Simulation summary

* cobalt monosilicide (CoSi) in P213, isolated 1.1 nm thick (100) slab, 20-atomic-layer slab, both surfaces Co/Si-terminated and cut 0.87 Å above the next Co/Si layer, ordered N adlayer on the top surface at 5.2 atoms/nm²: DFT-r2SCAN (remark: magnetic here, unlike the bulk, perhaps spuriously; the adsorbed layer is unstable against desorbing as molecules) height of N above the film's highest atom 0.91 Å, shortest distance from adsorbed N to Si 1.74 Å, shortest distance from adsorbed N to Co 1.91 Å